Computed values

1. Mn6N (P-31m): HSE06 hybrid DFT single-crystal elastic constant C33 511.9 GPa, single-crystal elastic constant C44 164.6 GPa, isotropic Poisson ratio (VRH) 0.317, polycrystalline P-wave velocity 7.921 km/s, polycrystalline transverse sound velocity 4.098 km/s, elastic Debye temperature θD 645.0 K
2. monoclinic AlLaTe2 (Pm): DFT (PBEsol) conduction-band effective mass 0.37 m₀
3. NaGeAs (R3m): DFT-LDA (remark: doubtful: the gap is so narrow that the bands may be inverted) conduction-band effective mass 0.24 m₀
4. AgInTe2 (I-42d): revTPSS (remark: doubtful: it includes the strain energy of another functional's geometry) formation energy from the elements -0.18 eV/atom [observed: formation enthalpy = -123 kJ/mol]
5. trigonal ZnHgMg2Te4 (P3m1): DD-PBE0 calculated smallest direct gap 1.464 eV
6. YPb2SbO6 (C2/m): r2SCAN meta-GGA lowest zone-centre optic mode frequency (negative when imaginary) -40.22 cm^-1
7. rhombohedral Zn2Pb3SeTe4 (R3m): DFT (PBEsol) (remark: without LO-TO splitting) highest-frequency Γ mode without LO–TO splitting 193 cm^-1
8. tetragonal Hg2CdMgSe4 (I-42m): DFT (PBEsol) (remark: doubtful: two programs disagree under PBEsol) κl,avg (300 K) 1.157 W/m·K, lattice thermal conductivity κ⊥ (normal to c) at room temperature 1.283 W/m·K, c-axis phonon thermal conductivity κph at room temperature 0.906 W/m·K, directionally averaged lattice thermal conductivity at room temperature without isotope scattering 1.164 W/m·K
9. trigonal Ga2InP3 (P3m1), -0.8% biaxial strain parallel to (0001): PBEsol on HSE06 bands with spin–orbit coupling isotropically averaged electron mobility μe at room temperature 2599 cm²/Vs, mean μe in the strained plane at room temperature 2592 cm²/Vs, electron mobility μe normal to the strain plane at room temperature 2612 cm²/Vs, p-type carrier mobility at room temperature (orientational average) 210.7 cm²/Vs, hole mobility at room temperature averaged over directions in the strained plane 281.6 cm²/Vs, out-of-plane hole mobility at room temperature (normal to the strain plane) 69.04 cm²/Vs
10. rhombohedral Ge3Pb5 (R3m): DFT-LDA formation energy from the elements 0.33 eV/atom
11. Ba2Cu2Cd2S5 (C2/m), +2% uniaxial strain along [001]: DFT (PBEsol) (remark: doubtful) εs 16.7
12. monoclinic HfNa2BaSe3S (Cm): r2SCAN meta-GGA hole effective mass (harmonic mean over directions) 0.985 m₀, modulus of rigidity (Hill average) 11.00 GPa, Young's modulus E in the Hill approximation 28.65 GPa, isotropic Poisson ratio (VRH) 0.302, polycrystalline P-wave velocity 2.878 km/s
13. Ga2SSe2 (Imm2), +2% biaxial strain in the (001) plane, other dimensions held: M06 calculated smallest direct gap 2.938 eV
14. orthorhombic Bi2MgBa2 (Cmc21): DFT (PBEsol) volume 38.9 Å3/atom
15. trigonal AgScSe2 (P-3m1): r2SCAN meta-GGA calculated band gap 0.98 eV
16. monoclinic Ru5Ge (P2/m), -1% axial strain in the [010] direction: HSE06 hybrid DFT calculated band gap 0.00 eV
17. MgZr4Ag (P4/mmm): HSE06 hybrid DFT volume 22.6 Å3/atom
18. V4InGaC2 (P-6m2): MACE-MPA-0 (machine-learned potential) formation energy from the elements -0.47 eV/atom
19. Pt2NiSi6 (P-3m1): AM05 formation energy from the elements -0.46 eV/atom
20. monoclinic Cu3Pt (C2/m), lattice fixed to that of PtAu3: DFT (PBEsol) lowest zone-centre optic mode frequency (negative when imaginary) 32.96 cm^-1
21. monoclinic GaIn2RuMg2 (C2/m): OFR2 volume 19.1 Å3/atom
22. orthorhombic GaRu3NbTi (Amm2), -3% axial strain in the [001] direction: DFT (PBEsol) volume 14.2 Å3/atom
23. orthorhombic Cd3SSeTe (Imm2): PET-OMat-S (machine-learned potential) (remark: without LO-TO splitting) highest-frequency Γ mode without LO–TO splitting 232 cm^-1
24. tetragonal CdAg2I4 (I-42m), -1.2% biaxial strain parallel to (100): OFR2 elastic strain energy 0.698 meV per atom, mean in-plane stress σ∥ (positive = tensile) -0.203 GPa
25. tetragonal Al4Cu2MoNb (P-4m2): DFT-LDA near-Fermi-level density of states (DOS, window half-width ≈ 0.2 eV) 0.656 states/eV per atom
26. trigonal Mg5CaP4 (P-3m1), +0.8% biaxial strain parallel to (0001): HSE06 hybrid DFT calculated smallest direct gap 2.668 eV, elastic strain energy 1.237 meV per atom, mean in-plane stress σ∥ (positive = tensile) 1.196 GPa
27. trigonal TiNb2TaN4 (P3m1), lattice fixed to that of TaNb2VN4: SCAN calculated band gap 0.00 eV
28. tetragonal Pt4Nb3 (I4/mmm): r2SCAN meta-GGA volume 16.6 Å3/atom
29. SrNiZnAl2 (I4mm): r2SCAN meta-GGA near-Fermi-level density of states (DOS, window half-width ≈ 0.2 eV) 0.581 states/eV per atom
30. rhombohedral Ga5PAs3Sb (R3m), +1.5% axial strain in the [11-20] direction: PET-OMat-S (machine-learned potential) (remark: without LO-TO splitting) highest-frequency Γ mode without LO–TO splitting 336 cm^-1
31. monoclinic AuBaO2 (C2/m): HSE06 hybrid DFT volume 18.0 Å3/atom
32. AlWO4 (Cmmm): DFT (PBEsol) elastic Debye temperature θD 666.4 K